VMo₂WS₈ (space group Pmm2, No. 25), +4.5% isotropic strain within the (001) plane by PBE+D3(BJ) -> distance from V to its farthest first-shell neighbor 2.371 Å, (001) out-of-plane strain -1.256 %